First-principles data

| Compound | Space group | System | Method | Remark | net magnetization [Bohr magnetons per atom] |
|---|---|---|---|---|---|
| Mn-Tl-Al compound Mn₅Tl₂Al | I4/mmm | - | PBEsol | not the ground state | 1.29 |
| Pd-Mn-Ga compound Pd₂MnGa | Fm3̄m | - | rVV10 | - | 1.02 |
| YCrO3 | Pnma | -0.8% uniaxial strain along [100] | r2SCAN | not the ground state | 0.60 |
| Ta₃Nb₂CrC₆ (tantalum niobium chromium carbide) | P3m1 | - | MS-PBEl | - | 0.17 |
| Ba₄NiAgO₈ (barium nickel silver oxide) | Cmmm | +2% uniaxial strain along [100], other dimensions held | PBEsol | - | 0.05 |
| Fe-Pt-Mn-Ni compound Fe₂PtMn₃Ni₂ | R3m | on the lattice of Fe2CoMn3Ni2 | r2SCAN | - | 2.26 |
| Ti-Fe-Pt-Ni compound TiFePtNi | P4mm | - | WC | - | 0.68 |
| NbVBr₆ (niobium vanadium bromide) | Fm3̄m | - | LDA | - | 0.27 |